[PBEsol+D3(BJ)] monoclinic C2H2N6O4 (P21/c, monoclinic) (remark: doubtful): m_e* = 9.27 m0
[PBEsol] orthorhombic Ta5VIrSb (Pmm2, orthorhombic): atomic volume = 16.9 Å3/atom
[MACE-MPA-0 (machine-learned potential)] LiNbPt2 (P4/mmm): c44 = 88.18 GPa, ν_H = 0.273, polycrystalline longitudinal sound velocity = 4.042 km/s, polycrystalline transverse sound velocity = 2.260 km/s, Θ_D (elastic) = 304.8 K
[AM05] MoRu2Ni (P4/mmm), -0.8% uniaxial strain along [100]: average DOS within approximately ±0.2 eV of the Fermi level = 0.688 states/eV per atom, Fermi-surface average of v_F = 4.483 10⁵ m/s, E(ε) − E(0) = 0.911 meV atom⁻¹, uniaxial stress (tension positive) = -2.685 GPa
[PBE+U] monoclinic Rb2Co2O3F2 (Cm, monoclinic): unit-cell parameter a = 11.89 angstrom, cell parameter along the b axis = 8.473 angstrom, c-axis length = 6.796 angstrom, interaxial angle β in the conventional cell = 94.10 deg
[mBEEF] tetragonal Hf5Cd4Al (P4/mmm, tetragonal): average DOS within approximately ±0.2 eV of the Fermi level = 0.855 states/eV per atom
[HSE06] rhombohedral CsInI3 (R-3c, rhombohedral), constrained to the CsInBr3 lattice: calculated bandgap = 0.00 eV
[r2SCAN] orthorhombic IrIn2 (Fddd, orthorhombic), +3% biaxial strain parallel to (001), zero out-of-plane strain: avg. NN distance r_NN = 2.783 angstrom, distance from indium to the closest atom in its first coordination shell = 2.742 angstrom, d_max from In to its first coordination shell = 3.189 angstrom
[vdW-DF-cx] tetragonal RbBaCl3 (P4/mbm, tetragonal): calculated lowest direct band-gap energy E_dir = 4.542 eV
[r2SCAN+D3(BJ)] monoclinic C5H5FIN (P21/m, monoclinic), pressurized to 1.5 GPa (remark: doubtful): hole effective mass m_h* harmonically averaged over directions = 1.654 m0
[r2SCAN] Ag5Al4 (Immm): average DOS within approximately ±0.2 eV of the Fermi level = 0.322 states/eV per atom
[PBEsol+DMFT] Fe2CoPt (I4/mmm): largest long-lived d-shell local moment in the paramagnetic state = 2.107 μ_B, highest instantaneous on-site magnetic moment of the d electrons = 2.545 μ_B
[rSCAN] cubic YAgCuPb (F-43m, cubic): atomic volume = 20.7 Å3/atom
[r2SCAN+rVV10] rhombohedral Ti2ScN (R-3m, rhombohedral): calculated bandgap = 0.00 eV
[HSE06] L12 CrPd3, +1.6% biaxial strain parallel to (001), zero out-of-plane strain: average DOS within approximately ±0.4 eV of the Fermi level = 0.724 states/eV per atom, spin polarisation of the electronic states near the Fermi level = -21.04 %, maximum atom-resolved spin moment = 3.927 μ_B
[r2SCAN] hexagonal Sb2O3 (P63mc, hexagonal), pressurized to 12 GPa: m_e* = 0.34 m0
[r2SCAN] hexagonal MgZnSSe (P63mc, hexagonal): calculated bandgap = 2.58 eV
[PBEsol] hexagonal Mn3Ge (P63/mmc, hexagonal), pressurized to 12 GPa: calculated bandgap = 0.00 eV; vs lab value: Mn3Ge (phase not stated) at ambient pressure: band gap = 0 eV (a metal, no gap)
[PET-OMat-S (machine-learned potential)] NiCo2Ge2 (Pmma) (remark: without LO-TO splitting): highest-frequency Γ mode without LO–TO splitting = 329 cm^-1
[MACE-MPA-0 (machine-learned potential)] MgRh6Pt (C2/m), at 2.5 GPa: atomic volume = 14.3 Å3/atom
[r2SCAN] trigonal MgLaNi2Sb2 (P-3m1, trigonal): formation energy from the elements = -0.69 eV per atom
[CHGNet 0.3.0 (machine-learned potential)] cubic CoV (Pm-3m, cubic), uniaxial strain ∥ [110]: +1%, transverse dimensions constant: E(ε) − E(0) = 0.930 meV atom⁻¹, uniaxial stress (tension positive) = 2.143 GPa
[SCAN+rVV10] monoclinic C7H8Se (P21, monoclinic): atomic volume = 10.3 Å3/atom
[LDA] cubic Lu2SbTe (Fd-3m, cubic): average DOS within approximately ±0.4 eV of the Fermi level = 0.376 states/eV per atom